When Ti3Sn (space group Pm-3m) is calculated with r²SCAN+SOC, the cell volume per atom is 18 Å³/atom.
When Sn3S3Se2Te (space group P3m1) is calculated with BEEF-vdW, the theoretical VBM–CBM gap is 0.0 eV.
We ran DFT-r2SCAN on Rh3Cu2Ag2 (space group Cmcm) and found that its E_form is 0.2 eV atom⁻¹.
We ran LAK on CeIrAl4Ga2 (space group P4/mmm) (at 6 GPa) and found that its electronic DOS in a window of about ±0.2 eV centered on the Fermi energy is 0.568 states/eV per atom.
When Ge2Te5 (space group C2/m) is calculated with SevenNet-l3i5 (machine-learned potential), the cell volume per atom is 32 Å³/atom.
When Fe3Zn (space group R-3m) (AFM, alternating (11-20) planes) is calculated with DFT-r2SCAN, the electronic DOS in a window of about ±0.4 eV centered on the Fermi energy is 0.872 states/eV per atom, the maximum local spin moment is 2.657 μB and the E − EFM (reference started ferromagnetic) is 226.7 meV per Fe atom.
We ran DFT-PBEsol on Pt3S3TeSe2 (space group Cm) (-0.8% (001) biaxial strain) and found that its cell parameter a is 11.79 Å, its b lattice parameter is 3.673 Å, its lattice parameter c is 8.334 Å, its ρ_calc is 8.971 g/cm3, its mean nearest-neighbour distance is 2.436 Å and its shortest S–neighbor distance in the first coordination shell is 2.355 Å.
When Au2CoGeS4 (space group Pmn2_1) (ferromagnetic) is calculated with DFT-PBEsol, the total magnetic moment per atom is 0.2 μB per atom.
We ran DFT (LDA) on Ta4Cr2C3 (space group P3m1) and found that its theoretical VBM–CBM gap is 0.0 eV.
We ran DFT-PBEsol on LaGa2 (space group P6/mmm) (remark: without LO-TO splitting) and found that its maximum zone-center phonon frequency (no LO-TO splitting) is 249 cm⁻¹.
When Mn2Ti3AlS8 (space group R-3m) is calculated with DFT-PBEsol, the cell volume per atom is 18 Å³/atom.
When VTe3 (space group Cmcm) (at 2 GPa) is calculated with PBEsol+DMFT, the theoretical VBM–CBM gap is 0.0 eV.